First-principles data

Calculations on an In atom (bonded to 5 O; 3.66 Å from the defect) at interstitial H (charge +1; as a hydroxyl; nearest metals Zn at 2.3 Å, Ga at 2.4 Å, Zn at 2.4 Å, In at 2.6 Å and Zn at 2.7 Å) in amorphous InGaZnO4 (cooled at 3 K/ps) with LAK on r2SCAN geometries (remark: such values missed their lab check, which had only other elements; a learned potential made the glass) yield a C_Q(¹¹⁵In) of 301 MHz.